Simulation summary

formula  system  method  Hirshfeld charge of the reacting N atom (at the transition state) [e]  highest occupied level of the slab (after the step, with any gaseous product gone, relative to vacuum) [eV]  lowest unoccupied level of the slab (after the step, with any gaseous product gone, relative to vacuum) [eV]  change in the cell's outward dipole (after the step, with any gaseous product gone, from the surface before the step) [e Å]
α-cristobalite SiO2(101) with 4.9 single silanols per nm²  reaction O-Ti(C5H5)(NMe2)2* + H2O → O-Ti(C5H5)(NMe2)(OH)* + HNMe2 (co-reactant's ligand exchange; following O-H* + TiCp(NMe2)3 → O-Ti(C5H5)(NMe2)2* + HNMe2; the grafted Ti is bonded to one O of the surface), 1.63 nm² cell  r²SCAN+rVV10  -0.21  -5.44  -2.47  -0.08